transition-state theory on r2SCAN+rVV10 run on otherwise hydrogen-covered silicon (111) surface, reaction SiH3Cl(g) → SiH2Cl* + H* (dissociative adsorption) at two neighbouring top atoms (bare Si and bare Si), slab model with a 1.15 nm² lateral cell (remark: this method missed its lab check on barriers) finished: lg(r/s⁻¹) per free surface site, gas → TS, 1 Torr, 400 °C = 3.5, lg(r/s⁻¹) per free surface site, gas → TS, 1 Torr, 600 °C = 3.3, lg(r/s⁻¹) per free surface site, gas → TS, 1 Torr, 800 °C = 3.3, lg(r/s⁻¹) per free surface site, gas → TS, 1 Torr, 1000 °C = 3.3, log k (base 10, s⁻¹) referenced to the adsorbed state, T = 400 °C = 11.4, log k (base 10, s⁻¹) referenced to the adsorbed state, T = 600 °C = 11.5
transition-state theory on HSE06-D3(BJ)//r2SCAN+rVV10 with a ωB97M-V cluster correction run on α-cristobalite SiO2(101) with 4.9 single silanols per nm², etch step (*O)3HfF + HCl(g) → (*O)2HfClF···*OH (HCl adding across the Hf-O back bond; Hf in place of the reacting Si atom), 1.63 nm² cell (remark: r2SCAN+rVV10 missed its lab check on barriers) finished: common logarithm of the rate in s⁻¹ per empty site for crossing the barrier from the gas at 1 Torr and 25 °C = 4.4, common logarithm of the rate in s⁻¹ per empty site for crossing the barrier from the gas at 1 Torr and 250 °C = 3.5, common logarithm of the rate in s⁻¹ per empty site for crossing the barrier from the gas at 1 Torr and 600 °C = 3.1